First-principles data

* HfZrV$_{2}$Sn$_{2}$ [No. 63]: GGA-PBEsol (remark: doubtful: the cell and its end members may not have kept one structure) enthalpy of mixing ΔH$_{mix}$ from the I4/mmm end members HfVSn and ZrVSn 0.013 meV per atom
* HfZr3V4Sn4 [Amm2]: r²SCAN (remark: doubtful: the cell and its end members may not have kept one structure) enthalpy of mixing ΔH$_{mix}$ from the I4/mmm end members HfVSn and ZrVSn -0.042 meV per atom